First-principles data

Ga₂TaNbN₄ (P3m1, no. 156), P3m1 ordering, 10% unlike pairs; DFT (LDA) (remark: doubtful: it includes the strain energy of another functional's geometry); total energy minus that of the P6̄m2 configuration in which 40% of pairs are unlike 72.57 meV atom⁻¹